Computed values

Q: What does r2SCAN give for Pb3SiGe4 (R3m, No. 160) (on the lattice of Sn3SiGe4) (remark: without LO-TO splitting)?
A: The highest Γ-point phonon frequency is 367 cm^-1.

Task: estimate the PBEsol result for BiSeO (I4/mmm) (remark: without LO-TO splitting).
Answer: highest Γ-point phonon frequency 389 cm^-1